Task: estimate the LDA result for the neutral P self-interstitial in gallium phosphide (GaP) (C2/m, #12) ((11-20) biaxial strain ε = -1%, 36-atom cell, Ga-rich limit) (remark: doubtful: it includes the strain energy of another functional's geometry).
Answer: formation enthalpy 3.40 eV

Task: estimate the PET-OMat-S (machine-learned potential) result for the (100) Mn2FeGe surface (Ama2, #40) (film thickness 8.3 Å).
Answer: surface energy 1.61 J m⁻²

Q: What does r²SCAN+D3(BJ)-ATM give for 2H-tin disulfide (P-3m1, #164)?
A: The volume is 23.2 Å^3/atom.

Task: estimate the MACE-MPA-0+D3(BJ) (machine-learned potential) result for the (110) surface of YPtBi (F-43m) (11.9 Å film).
Answer: surface energy 1.38 J m⁻²

Task: estimate the r²SCAN+D3(BJ) result for Nb substituting for Sn (site 2 of 3) in Sn3S2Se4 (P3m1) (1 in 12).
Answer: calculated largest E_g near the Fermi energy 0.361 eV and calculated energy gap between occupied and unoccupied states 0.000 eV

Q: What does PBEsol give for Ag3LiS2 (Ibam, #72)?
A: The cell parameter a is 6.793 Å, the cell length b is 11.83 Å, the lattice constant c is 6.183 Å, the calculated density is 5.277 g/cm3, the nearest-neighbor distance averaged over all atoms is 2.354 Å and the mean interatomic distance between lithium and its 4 nearest neighbouring atoms is 2.418 Å.

Q: What does SevenNet-0 (machine-learned potential) give for MoVTe4 (Pmma) (remark: doubtful: it includes the strain energy of another functional's geometry)?
A: The formation enthalpy is -0.33 eV atom⁻¹.

Task: estimate the PBE result for As on the S site in manganese(II) sulfide (MnS) (Cmc21, #36) (site fraction 1/16).
Answer: cell parameter a 3.854 Å, cell length b 6.675 Å, lattice constant c 6.445 Å, mean dopant–neighbour distance over the 4 closest atoms 2.475 Å and relative change in volume per atom 0.186 %

Task: estimate the r2SCAN result for Cl on the C site in Nb2CSn MAX phase (P63/mmc, #194) (site fraction 1/8).
Answer: ΔE_sub 3.46 eV

Task: estimate the PBE result for P on the Te site in ordered ZnTe0.25Se0.75 (P-43m, #215) (site fraction 1/4).
Answer: ΔE_sub 1.07 eV

Q: What does r2SCAN give for neutral interstitial O in ordered Sn1.5Ge1.5N4 (R3, #146) (relative to the pure elements, supercell of 28 atoms) (remark: doubtful: it includes the strain energy of another functional's geometry)?
A: The formation enthalpy is -0.40 eV.

Q: What does PET-OMat-S (machine-learned potential) give for ScNbSe4 (P2/m, #10) (remark: doubtful: it includes the strain energy of another functional's geometry)?
A: The formation enthalpy is -1.05 eV atom⁻¹.